First-principles data

Calculations on CaCuAlSb2 (P3m1) with MACE-MPA-0 (machine-learned potential) (remark: without LO-TO splitting) yield a highest optical phonon frequency at Γ of 291 cm^-1.
Calculations on PtNiAl3 (P3m1) with MACE-MPA-0 (machine-learned potential) (remark: without LO-TO splitting) yield a highest optical phonon frequency at Γ of 356 cm^-1.